DFT results

Within ωB97M-V//ωB97X-D3(BJ), the exchange reaction CrO2Cl2(g) + Zn(C2H5)2(g) → CrO2(C2H5)Cl(g) + Zn(C2H5)Cl(g) (remark: not checked against measurements) is found to have an enthalpy of the singlet transition state relative to the separated reactants at 298 K of 27.5 kJ mol⁻¹.
Within PBEsol, 5-atom Au cluster on α-SiO2(101) (cristobalite) with a surface F density of 4.9 nm⁻² (lowest-energy geometry found, no chemical reaction with the support) (remark: the same calculation in r2SCAN+rVV10 missed its lab check; the flat form isn't level) is found to have a binding energy per atom relative to isolated adatoms (positive = bound) of 1.88 eV, a dissociation energy for loss of one atom as an isolated adatom of 2.42 eV, an excess energy per atom relative to the bulk metal of 1.74 eV, a binding energy per atom relative to free atoms (positive = bound) of 1.99 eV and an E_3 + E_2 − EN (adsorbed clusters, N the total number of atoms) of 2.47 eV.
Within PBEsol + Boltzmann transport with a constant mean free path, rock-salt LuBi (Fm-3m) (r2SCAN structure) (remark: not checked against measurements; without dispersion, so weakly bound layers or chains may lie too far apart) is found to have a three-axis average of the transverse orbital MR at a field-mean free path product of 100 T nm of 1.4 %, a three-axis average of the transverse orbital MR at a field-mean free path product of 1000 T nm of 72 %, an orbital magnetoresistance with field parallel to current (average of three axes, B times mean free path = 100 T nm) of 0.14 % and an orbital magnetoresistance with field parallel to current (average of three axes, B times mean free path = 1000 T nm) of 3.4 %.
An inhibitor layer of ethanol (bound by EtOH → C2H5O* + ½ H2) on Co (0001), bare (1.47 nm² periodic slab, molecular surface concentration 0.7 nm⁻²) was studied in r²SCAN+rVV10, where its surface work function equals 4.60 eV.
wurtzite-type AlN with boron on 8.33% of the cation sites, segregated to every second (0001) plane (Al44B4N48 periodic cell, no epitaxial constraint, relaxed lattice) was studied in r2SCAN, where its c-axis longitudinal acoustic velocity with piezoelectric stiffening equals 11.32 km s⁻¹.
the reaction Mo(CH2CHCH2)Cp(CO)2* → Mo(CH2CHCH2)(CO)2* + (Cp)* on Mo(110) precovered with 2.9 CH2CHCH2 per nm² (1.75 nm² cell) was studied in RPBE//rev-vdW-DF2 (remark: the layer rearranges into a higher form than its reference, and a lower one may exist; an adsorbed state may be short-lived; the search may have missed a lower arrangement of the layer; a lower path may have been missed; only an estimate, as no saddle converged; DFT didn't follow the whole path; the reactant is unbound in this method, so this means little), where its activation energy from the adsorbed reactant equals 2.29 eV.
Within r2SCAN, a Ga atom (neighbours O at 1.84, 1.85, 1.86 and 1.92 Å; nearest metal Zn at 2.82 Å; 4.86 Å from the defect) at an O vacancy holding one H (charge 0; as H on metal; the missing O was bonded to 1 Ga and 3 Zn; nearest metals Zn at 1.4 Å, Ga at 1.8 Å, Ga at 3.2 Å, Zn at 3.4 Å and Ga at 3.6 Å) in amorphous In-Ga-Zn-O (In:Ga:Zn = 1:3:2) (remark: not checked against measurements; a learned potential made the glass; this method's Ga and In couplings were 30 to 70% too small in two measured radicals; the isotropic part lacks core polarization; this form is never the stable one in HSE06) is found to have a ⁶⁹Ga Fermi-contact hyperfine constant of 77.4 MHz, a principal value of A(⁶⁹Ga) with the smallest magnitude of 74.6 MHz, a principal ⁶⁹Ga HFCC (middle in magnitude) of 74.7 MHz and a gallium-69 principal hyperfine parameter A of largest magnitude of 82.9 MHz.
A chromium-on-silicon substitution in 4H-silicon carbide (4H polytype, charge 0, spin 1, on the quasi-cubic site of Si, about C3v symmetry) was studied in DD-PBE0 on HSE06 geometries, where its total net spin on carbon atoms equals -0.23 electrons, its total net spin on chromium atoms equals 2.12 electrons and its total net spin on silicon atoms equals 0.11 electrons.
the reaction chain-C6* → CCCC* + C2* on Al-terminated RuAl(100) (chain-C6: a chain of bare carbon atoms) was studied in harmonic transition-state theory on optB88-vdW//rev-vdW-DF2 (remark: the same calculation in rev-vdW-DF2 missed its lab check on barriers), where its log10 of the forward rate coefficient in s⁻¹ at 200 °C equals -3.5, its log10 of the forward rate coefficient in s⁻¹ at 300 °C equals -0.8, its log10 of the forward rate coefficient in s⁻¹ at 400 °C equals 1.2 and its log10(k_rev/s⁻¹) at 300 °C, per site at unit coverages equals 2.4.
the gas-phase reaction InCp3 + H2O → InCp2(OH) + CpH was studied in ωB97M-V//PBE0-D3(BJ) (remark: not checked against measurements), where its enthalpy change of the reaction at 298 K equals 18.7 kJ mol⁻¹, its free energy change ΔG for the reaction at 298 K, 1 bar equals 16 kJ mol⁻¹, its free energy change ΔG for the reaction at 500 K, 1 bar equals 13 kJ mol⁻¹ and its free energy change ΔG for the reaction at 700 K, 1 bar equals 9 kJ mol⁻¹.
Within HSE06 + Boltzmann transport with a constant relaxation time, CaIrIn4 (Pmma) (r2SCAN structure, axes b < c < a) (remark: the same calculation in r2SCAN missed its lab check on Hall coefficients for a constant mean free path) is found to have a weak-field ordinary Hall coefficient at 295 K with the magnetic field along the a axis of 8.73 ×10⁻¹⁰ m³/C, an ordinary RH at 295 K (H ∥ b, low-field limit, negative if electron-like) of 9.56 ×10⁻¹⁰ m³/C, a low-field ordinary Hall coeff. (295 K, B ∥ c, n-type negative) of 8.25 ×10⁻¹⁰ m³/C and a low-field ordinary Hall constant at 295 K, averaged over field directions (positive if hole-like) of 8.85 ×10⁻¹⁰ m³/C.
Within harmonic transition-state theory on RPBE//rev-vdW-DF2, the decomposition IrH(PF3)* → Ir(PF3)* + H* over Si-terminated IrSi(011), indexed with b < a < c is found to have a log10 of the forward rate coefficient in s⁻¹ at 200 °C of 4.7, a log10 of the forward rate coefficient in s⁻¹ at 300 °C of 6.2, a log10 of the forward rate coefficient in s⁻¹ at 400 °C of 7.2 and a log10(k_rev/s⁻¹) at 300 °C, per site at unit coverages of 9.3.
Within transition-state theory on r²SCAN+rVV10, the reaction AsH2C(CH3)3(g) → AsHC(CH3)3* + H* (dissociative adsorption; AsHC(CH3)3 goes to the In atom and H to the P atom) at two top atoms that surface each other across a trough (bare In and bare P) on bare InP (110) surface (simulation cell of area 1.47 nm²) (remark: this method missed its lab check on barriers) is found to have a log10 of the rate constant (s⁻¹) for reaction from the adsorbed state at 400 °C of 10.3, a log10 of the rate constant (s⁻¹) for reaction from the adsorbed state at 550 °C of 10.7 and a log10 of the rate constant (s⁻¹) for reaction from the adsorbed state at 700 °C of 11.1.
Within PBEsol on HSE06 geometries, the iron interstitial in m-hafnium dioxide (charge -1, spin 1/2, about C1 symmetry, nucleus: Hf with 7 O at 2.04 to 2.25 Å, 4.43 Å from the atom with the most spin) (remark: hardly checked against measurements for such a metal; the orbital term is left out, and may be large; the isotropic part lacks core polarization) is found to have an isotropic hyperfine coupling constant of ¹⁷⁷Hf of 14.1 MHz and an axial part (A∥ − A_iso)/2 of the ¹⁷⁷Hf hyperfine tensor of 1.17 MHz.
Within rev-vdW-DF2, the band of the umbrella of CH3 bonded to Si (one mode per cell) at the reacting site after the step SiH3CH3(g) → SiH2CH3* + H* (at an adatom and the nearest rest atom (bare Si and bare Si)) on clean Si(111)-2×2 with adatoms (simulation cell of 1.5 nm²) (remark: not checked against measurements; the product may have lower forms) is found to have an IIR per cell (E ⊥ surface) of 1.8 km/mol.
Within TASK on r²SCAN geometries, Si (Fd-3m) doped with 1.85 at.% substitutional Sb (9.2×10²⁰ cm⁻³) (neutral dopants on a regular lattice, r2SCAN cell of the dopant-free crystal, SOC off) (remark: not checked against measurements) is found to have an EF − EC of 0.269 eV.
gaseous AlCl2 was studied in PBE0-D3(BJ), where its central-atom-to-ligand Al-Cl distance equals 2.101 Å, its IAO partial charge of the central Al atom equals 0.72 e and its net atomic charge of the central aluminum atom by Bader partitioning equals 1.63 e.
Within PBEsol, the vacancy-silicon pair (Va_In–Si_In) in bixbyite indium sesquioxide (Ia-3, #206) (minimum-energy geometry along the jump path) (remark: a rival form or path lies close; not checked against measurements) is found to have a lowest principal value of the elastic dipole tensor for q = -2, EF = E_VBM (positive = expansive) of -10.4 eV, a P2 (principal elastic dipole components ordered P1 ≤ P2 ≤ P3, positive = expansive), q = -2, EF = E_VBM of -1.0 eV and a maximum eigenvalue of the elastic dipole tensor Pij for q = -2 and EF = E_VBM (positive = expansive) of 8.6 eV.
the cyclic fragment cyclo[CH2CH2CH2CH2CH2] on Ni-terminated δ-Ni2Si(100), indexed with b < a < c was studied in rev-vdW-DF2, where its vibrational zero-point energy change accompanying adsorption equals -0.05 eV, its net charge of the adsorbed species by Bader analysis equals 0.03 e, its ΔΦ (after minus before adsorption) at one adsorbate per 1.05 nm² equals -0.63 eV and its wavenumber of the stiffest harmonic adsorbate mode equals 3006 1/cm.
Within LDA on r²SCAN+rVV10 geometries, a polar tetragonal (P4mm) PbTiO3(001) slab between the (001) faces of two short-circuited platinum electrodes (tFE = 17 cation layers, TiO2-terminated, film strain εxx = εyy = -3%, FCC Pt strained to the FE lattice, sharp interfaces, single domain) (remark: the same calculation in HSE06 missed its lab check) is found to have an electron SBH at the interface on the tail side of the polarization vector of 1.07 eV, a φBn at the interface where P points from the film into the electrode of 1.31 eV, a hole barrier height for polarization directed away from the interface of 0.63 eV and an EF − EV at the interface that the polarisation points towards of 0.39 eV.
Within CCSD(T)//ωB97X-D3(BJ), gaseous HfF(NH2) (name: amidofluorohafnium) (remark: not checked against measurements) is found to have an anion VDE of 0.50 eV.
The reaction Si-C + NH3 → Si-NH2 + H-C of one molecule with one Si-C bond in hydrogenated amorphous silicon carbonitride (SiCN:H) with 39% H (modelled as Si36N22C28H54) (at one 1.89 Å bond picked for a low product, with the attacked Si bonded to 1 H, 1 N and 2 C, and the leaving C to 1 H and 3 Si at angles of 90°, 110° and 146° to the bond) was studied in PBE0-D3(BJ) on r²SCAN+rVV10 geometries (remark: the glass is a bond-switching model), where its calculated band gap at Γ of the host cell before the molecule is added equals 5.49 eV, its calculated zone-centre energy gap of the cell before the neighbouring molecule reacts equals 5.46 eV, its calculated transition-state band gap at Γ equals 5.05 eV and its calculated Γ-point band gap of the product supercell equals 5.50 eV.
Within rev-vdW-DF2//r²SCAN+rVV10, the reaction [C5H7O2]* + Ru(tmm)(CO)3 → [C5H7O2]Ru(tmm)(CO)2* + CO (Ru(tmm)(CO)3 = tricarbonyl(trimethylenemethane)ruthenium) at a full inhibitor layer of acetylacetone (enol) (bound by Hacac → C5H7O2* + H*; 2.6 per nm²), less one molecule per cell, on clean C54-TiSi2(001) (supercell area of 1.57 nm²) (remark: not checked against measurements; the slab has a lower form) is found to have an E(adsorbed products) − E(separated reactants) of -0.63 eV.
B–N bond scission in aqueous B(OH)2-NHSiH3, a molecular model of SiBN, by H2O with the aid of H3PO4 (3 extra explicit H2O, [etchant] = 1 M, associative pathway) was studied in ωB97M-V/SMD//B3LYP-D4 (remark: this method missed its lab check; in ωB97M-V/SMD it lies below a neighboring minimum, so is no barrier from that side), where its relative Gibbs energy of TS2 (hydrogen transfer, 25 °C, separated reactants as zero) equals 18.4 kJ mol⁻¹.
Within r²SCAN-D4//ωB97X-D3(BJ), gaseous Rh(OAc)⁻ (quartet, anion of: (acetato)rhodium) (remark: the doublet is spin-contaminated, so the true gap may differ much; a ground state's spin is unsure) is found to have a doublet–quartet electronic energy gap (ED − EQ) of 0.12 eV.
cyclo[CH(O)CH2CH2CHCHCH2CH2CH]* + * → cyclo[CCH(O)CH2CH2CHCHCH2CH2]* + H* over Ir(111) was studied in harmonic transition-state theory on RPBE//rev-vdW-DF2, where its log10 of the forward rate coefficient in s⁻¹ at 200 °C equals 11.0, its log10 of the forward rate coefficient in s⁻¹ at 300 °C equals 11.4, its log10 of the forward rate coefficient in s⁻¹ at 400 °C equals 11.7 and its log10(k_rev/s⁻¹) at 300 °C, per site at unit coverages equals 6.6.
A platinum-on-cobalt substitution in CoSi2 (cobalt disilicide) (Fm-3m, #225) was studied in RPBE + defect scattering theory (remark: not checked against measurements), where its dρ_0/dc (c → 0) equals 2.43 μΩ cm per at.%.
Within r2SCAN, a freestanding (010) thin film (t = 0.54 nm) of PtSi (platinum silicide) (Pnma, #62) (3 monolayers, 300 K, transport along [001]) (remark: not checked against measurements) is found to have a ballistic conductance per unit width for a Fermi level shift of -0.2 eV of 3.33 G₀/nm, a ballistic conductance per unit width for a Fermi level shift of -0.1 eV of 3.34 G₀/nm, a ballistic conductance per unit width for a Fermi level shift of +0.1 eV of 3.06 G₀/nm and a ballistic conductance per unit width for a Fermi level shift of +0.2 eV of 3.12 G₀/nm.
interstitial H in the coincidence interface between Ta-terminated WC-type TaN(0001) and Si-terminated NiSi2(111) (preferred site, area per solute 0.88 nm², surface cell ratio 7:12, relative rotation 10.9°, residual TaN strain -1% / -1%) was studied in r2SCAN (remark: an idealized interface, with no sites tried inside the TaN), where its r_min(H–Ta) measured from the solute equals 1.92 Å, its r_min(H–Ni) measured from the solute equals 2.25 Å, its r_min(H–N) measured from the solute equals 2.44 Å, its r_min(H–Si) measured from the solute equals 2.47 Å, its Bader charge of solute H equals -0.52 e and its Voronoi volume of the H solute equals 10.2 Å^3.
N_O in a-InGaZnO4 (cooling rate 3 K/ps) (EF at the CBM, chemical potentials referenced to ½N2 and ½O2) was studied in r2SCAN (remark: a learned potential made the glass; not checked against measurements, and a related check on crystals missed; a single hole may be bound too weakly), where its site-to-site variation (standard deviation) of ΔHf for the defect with charge 0 equals 0.19 eV.
a freestanding HfO2 membrane with (101) faces and 6 cation layers, derived from the tetragonal P42/nmc polymorph (indices referred to a 3.6 × 3.6 × 5.2 Å cell, clean surfaces, 2 In substituting for Hf and 1 O vacancy per 45 Å² surface cell, dopants in the top cation layer) was studied in LDA on r²SCAN+rVV10 geometries (remark: not checked against measurements; includes the doped film's leaving its phase), where its solution energy (taking up bixbyite In2O3 and giving off monoclinic HfO2) equals -0.346 eV per In and its doping-induced change in the vacuum level difference (dopant-side surface minus opposite surface) equals 1.84 eV.
The gold interstitial in diamond-cubic germanium (Fd-3m, #227) (1E20 defects/cc, defect charge +1, free-carrier scattering off) was studied in r²SCAN + T-matrix and Boltzmann transport (remark: this method missed its lab check on dopants that give free carriers; rough, as an atom is too loosely held to be harmonic), where its average phonon-defect relaxation rate 1/τ at 0.5 THz, force-constant change only equals 0.054 ns⁻¹, its average phonon-defect relaxation rate 1/τ at 1 THz, force-constant change only equals 1.1 ns⁻¹, its average phonon-defect relaxation rate 1/τ at 1.5 THz, force-constant change only equals 21 ns⁻¹, its average phonon-defect relaxation rate 1/τ at 2 THz, force-constant change only equals 88 ns⁻¹, its average phonon-defect relaxation rate 1/τ at 3 THz, force-constant change only equals 87 ns⁻¹ and its average phonon-defect relaxation rate 1/τ at 4 THz, force-constant change only equals 95 ns⁻¹.